Simulation summary

Compound	Symmetry	Method	Second-order elastic constant C44 [GPa]	Poisson's ratio from the Hill-averaged bulk and shear moduli	Isotropic aggregate VP [km s⁻¹]	Aggregate shear-wave velocity VS [km s⁻¹]	Elastic-constant Debye temperature TD [K]
CaMgGe	F-43m, No. 216	DFT-PBEsol	25.50	0.217	5.319	3.196	359.1